compound  space group  system  functional  remark  MFP at the 50% point of the phonon thermal conductivity accumulation function [nm]
ZnInGaO₄  R3m, No. 160  scandium replacing zinc (Sc_Zn), ordered model, charge +1, no free-carrier scattering, 1e20 defects/cm³, 300 K, relaxation-time approximation  PBEsol (partly with r²SCAN force constants) + T-matrix and Boltzmann transport  the same calculation in r2SCAN missed its lab check on dopants that give free carriers; the defect's scattering is probably a little low; the real, disordered material conducts heat much less well  180